DFT results

[r2SCAN meta-GGA] Ba3TeO6 in R-3, No. 148 (remark: without LO-TO splitting): top zone-centre optical mode = 698 cm^-1
[r²SCAN+U] NiZnP2O7 in P-1, No. 2 (remark: without LO-TO splitting): top zone-centre optical mode = 1195 cm^-1